DFT results

Within PET-MAD-S 1.6 (machine-learned potential), B3NP2 [Imm2] (+3% uniaxial strain along [010], other dimensions held) is found to have a total energy per atom referenced to zero strain of 12.97 meV atom⁻¹ and an axial stress under uniaxial loading (tensile positive) of 14.07 GPa. 4H-SiC (biaxially strained by -0.5% in the (10-10) plane) was studied in PET-MAD-S 1.6 (machine-learned potential), where its total energy per atom referenced to zero strain equals 0.889 meV atom⁻¹ and its mean in-plane stress σ_∥ (positive = tensile) equals -2.668 GPa.